Computed values

[DFT (r2SCAN)] tetragonal ZrTiNbN3 [I4mm], (110) face, thickness t = 6.6 Å: density of states within about 0.2 eV of the Fermi energy = 0.401 states/eV per atom
[rev-vdW-DF2] InGa3Se2S2 [P-3m1], neutral In vacancy, 48-atom cell: calculated E_gap (HOMO-LUMO) = 0.000 eV
[HSE12s] FeIr5 [Cm], (010) surface, 5.4 Å film (remark: doubtful): workfunction = 4.94 eV
[MACE-MPA-0 (machine-learned potential)] cubic AlN [F-43m], Zn at the Al position, substitution level 1/27: substitution energy = 3.13 eV